First-principles data

compound, space group, functional, highest phonon frequency [cm-1], highest longitudinal phonon frequency at gamma [cm-1], mean phonon frequency [cm-1], Debye temperature of the mean phonon frequency [K], widest phonon gap [cm-1], zero point energy [meV/atom]
HfCs2S3, #63, r²SCAN+rVV10, 410, 410, 150, 288, 28, 27.9
ScAsO3, C2/c, DFT (r2SCAN), 757, 757, 356, 684, 0, 66.3